crystal, space group, theory, remark, highest Γ-point phonon frequency [1/cm]
Be2Mg5S4Se3, R3m, PET-MAD-S 1.6+D3(BJ) (machine-learned potential), without LO-TO splitting, 626
FeRhPd, P4/nmm, MACE-MPA-0 (machine-learned potential), without LO-TO splitting, 233
MnCo2Pd9, P4/mmm, PET-OMat-S (machine-learned potential), without LO-TO splitting, 210
Sr4Ag3Ga, Pmm2, PET-MAD-S 1.6 (machine-learned potential), without LO-TO splitting, 151
NiAg6Al, P4/mmm, PBEsol, without LO-TO splitting, 210
Ni12AlSb3, P4/mmm, PBEsol, without LO-TO splitting, 340
RuPt3Al4, P4/mmm, PBEsol, without LO-TO splitting, 379
Cs2ScAlC4O12, P-1, SevenNet-0 (machine-learned potential), without LO-TO splitting, 1523
Sc2S2Te, Immm, rev-vdW-DF2, without LO-TO splitting, 335
CdSb2, Pa-3, LDA, without LO-TO splitting, 160
Pt2Cu3, I4/mmm, EAM (force field), doubtful: it relaxed to a cell whose proportions differ from the given one's by over 8%; without LO-TO splitting, 254
Au3Pd7, C2/m, PBEsol, without LO-TO splitting, 208
C20F18, C2, rVV10, without LO-TO splitting, 1619
Pb5SnSe4Te2, Pm, PET-MAD-S 1.6 (machine-learned potential), without LO-TO splitting, 132
Nb3Mo2Cu2, R3m, PET-OMAD-S (machine-learned potential), without LO-TO splitting, 240
Zr2CrAg, P4/mmm, MACE-MPA-0 (machine-learned potential), doubtful: it relaxed to a cell whose proportions differ from the given one's by over 8%; without LO-TO splitting, 212